Simulation summary

* monticellite (calcium magnesium orthosilicate) in Pnma: r2SCAN's bands and phonons, by Fröhlich's formula Fröhlich coupling constant α of the more strongly coupled carrier (r2SCAN phonons) 7.3
* Be2C in Fm-3m: r2SCAN's bands and phonons, by Fröhlich's formula Fröhlich coupling constant α of the more strongly coupled carrier (r2SCAN phonons) 0.6